First-principles data

ordered ZnS0.4Se0.4Te0.2 (I-4m2) was studied in GGA-PBEsol, where its volume equals 22.1 Å³ per atom.

Pb2TiSnO6 (I4mm) (+1.5% biaxial strain in the (001) plane) was studied in GGA-PBE, where its lattice constant a equals 5.568 Å, its lattice constant c equals 9.590 Å, its density equals 7.562 g/cm³, its mean distance to the nearest neighbour equals 2.047 Å, its shortest distance from O to its first shell of neighbours equals 1.733 Å and its longest distance from O to its first shell of neighbours equals 2.084 Å.

Within PBEsol+D3(BJ), ordered Zn0.25Cd0.75Te (P-43m) is found to have a bulk modulus of 49 GPa.

SnSi7C8 (Cm) (+1.5% shear strain between [001] and [010]) was studied in GGA-PBEsol, where its mean electron effective mass equals 0.35 electron masses.

A15 Nb3Al ((110)-plane biaxial strain: +1%, cell clamped out of plane) was studied in GGA-PBEsol (remark: doubtful), where its energy relative to the unstrained cell equals 1.606 meV/atom.

Within GW (G0W0@PBE), ordered Hf0.25Zr0.25Ti0.5O2 (Pmm2) is found to have a theoretical smallest direct gap of 3.936 eV.

Within r2SCAN0, ordered InP0.2As0.8 (I-4) ((001) in-plane biaxial strain of -1%) is found to have a theoretical band gap of 1.45 eV.

Mg2PBr (P3m1) was studied in GGA-PBE, where its lowest optical phonon at the zone centre (negative if imaginary) equals 66.51 cm⁻¹, its mean electronic relative permittivity equals 5.807 and its long-wavelength refractive index (mean over directions) equals 2.410.

face-centered cubic Ir was studied in r²SCAN, where its density of states within about 0.2 eV of the Fermi level equals 0.882 states/eV per atom and its mean Fermi velocity equals 8.175 10⁵ m/s.

Within MACE-MPA-0 (machine-learned potential), LuInGa2O6 (P-3m1) is found to have an elastic constant C44 of 100.5 GPa, a Poisson's ratio (Hill average) of 0.308, a longitudinal speed of sound in a polycrystal of 6.047 km/s, a transverse speed of sound in a polycrystal of 3.186 km/s and an elastic Debye temperature of 462.6 K.

Within r2SCAN+rVV10, ordered BeSe0.25S0.75 (P-43m) is found to have a volume of 15.0 Å³ per atom.

ordered In0.25Ga0.75Te0.5Se0.5 (P3m1) was studied in vdW-DF-cx (remark: without LO-TO splitting), where its highest zone-center phonon frequency equals 286 cm⁻¹.

CoPd3 (P63/mmc) was studied in SCAN, where its net magnetic moment equals 0.79 μB per atom. In experiments on CoPd3 (phase not stated), the saturation moment per atom is 0.85 μB (extrapolated to 0 K and infinite field, magnetic induction).

Within WC, Hf2Mo2CN (Cmmm) ((010) in-plane biaxial strain of +3%) is found to have a density of states within about 0.2 eV of the Fermi level of 0.660 states/eV per atom.

ordered W0.5Mo0.5Ge0.5Si1.5 (Pm) ((001)-plane biaxial strain: +2%, cell clamped out of plane) was studied in GGA-PBEsol, where its mean distance to the nearest neighbour equals 2.595 Å, its shortest distance from W to its first shell of neighbours equals 2.593 Å and its longest distance from W to its first shell of neighbours equals 2.720 Å.

Within r2SCAN+D3(BJ), WMoSe2Te2 (P-6m2) (+1% biaxial strain in the (0001) plane) is found to have a lattice constant a of 3.450 Å, a lattice constant c of 13.49 Å, a density of 8.272 g/cm³, a mean distance to the nearest neighbour of 2.635 Å, a shortest distance from W to its first shell of neighbours of 2.708 Å and a longest distance from W to its first shell of neighbours of 2.708 Å.

Within r²SCAN, a 2D sheet of ScGe2SbS5 (-1% uniaxial strain along the shortest lattice vector) (remark: doubtful) is found to have an electron affinity of 5.58 eV.

zinc-blende BP (F-43m) was studied in r2SCAN+D3(BJ)-ATM, where its theoretical band gap equals 1.40 eV. As measured, BP (F-43m) has a band gap of 2.0 eV (298 K).

Within rSCAN, CdAl4O7 (C2/c) (+2.4% [100] uniaxial strain, lateral dimensions fixed) (remark: doubtful) is found to have a hole mass (harmonic mean over directions) of 1.595 m_e.

CoAl (P213) (+0.5% uniaxial strain along [001]) was studied in GGA-PBEsol, where its volume equals 11.8 Å³ per atom.

Within LDA, LiMo3Se6 (P-3m1) is found to have a theoretical band gap of 0.00 eV.

GaAlBN3 (P3m1) (under 6 GPa) was studied in GGA-PBE, where its mean electron effective mass equals 0.39 electron masses.

Within GGA-PBEsol, ordered AlP0.5As0.5 (R3m) is found to have a lattice constant a of 3.942 Å, a lattice constant c of 19.32 Å, a density of 3.064 g/cm³, a mean distance to the nearest neighbour of 2.393 Å, a shortest distance from Al to its first shell of neighbours of 2.371 Å and a longest distance from Al to its first shell of neighbours of 2.456 Å.

Ag2CrO4 (Cmcm) was studied in r²SCAN, where its lowest optical phonon at the zone centre (negative if imaginary) equals 32.27 cm⁻¹.